According to BEEF-vdW, monoclinic C6N6Se3 in P21/m (remark: doubtful) has an electron effective mass of 1.43 m_e.

According to DFT-r2SCAN, In8P3Sb5 in Cm (Cm order with 29% unlike pairs) has an E_form of -0.3 eV atom⁻¹.

At the DD-RSH-CAM level, C5H5Br2N in Pca21 (at 6 GPa) shows a computed minimum direct energy gap of 4.186 eV.

At the DFT-HSE06 level, trigonal disodium hexafluorotitanate in P-31m (on the lattice of Na2ZrF6) shows a computed minimum direct energy gap of 7.052 eV.

According to PET-OMat-S+D3(BJ) (machine-learned potential), InGa7Te2Se6 in P3m1 (+2.4% biaxial strain in the (0001) plane) has an energy difference ΔE with respect to the unstrained lattice of 8.334 meV/atom and a direction-averaged in-plane stress σip (positive for tension) of 2.040 GPa.

At the r²SCAN+rVV10 level, triclinic C16H22Br6F2N2Sn in P-1 shows an electron effective mass of 2.48 m_e.

According to MACE-MPA-0 (machine-learned potential), Heusler AuAgZn2 has an incompressibility of 103 GPa.

At the DFT-HSE06 level, hexagonal Ag3C in P6322 (on the lattice of Pd3C) shows a density of states N(E) averaged over approximately EF ± 0.2 eV of 0.495 states/eV per atom.